Within SevenNet-l3i5 (machine-learned potential), trigonal YCuS₂ in P3m1, no. 156 is found to have an E_form of -1.38 eV/atom.

orthorhombic Nb₅In₃ in Cmmm, no. 65 (at the lattice parameters of Hf₅In₃) was studied in DFT-PBEsol, where its mean distance to the closest neighbouring atom equals 3.040 Å and its Nb-site bond length averaged over the 12 nearest neighbours equals 3.092 Å.

Within DFT-PBEsol, tetragonal ZrNi₂Al₅ in I4/mmm, no. 139 is found to have an E_form of -0.61 eV/atom.

Within rMS-RPBEl, Pb2SnS3 in Pmmn (-0.5% biaxial strain in the (001) plane) is found to have a ΔE vs. the undeformed cell of 0.626 meV atom⁻¹ and a mean biaxial stress (tension positive) of -0.651 GPa.

Within DFT (LDA), Y2Ni3MnGe4 in P-4m2 (-2.4% biaxial strain in the (001) plane) is found to have a magnetization M of 0.23 μ_B/atom.

Li2CdGeSe2Te2 in C2 was studied in HSE12s, where its calculated band gap Eg equals 2.01 eV.

Zr2WTi2C5 in R3m (R3m order with 12% unlike pairs) was studied in EV93, where its average DOS within approximately ±0.4 eV of the Fermi level equals 0.229 states/eV per atom.

Au3NbS2Se2 in Cmm2 was studied in PET-OMat-S (machine-learned potential) (remark: without LO-TO splitting), where its highest Γ-point phonon frequency equals 364 cm-1.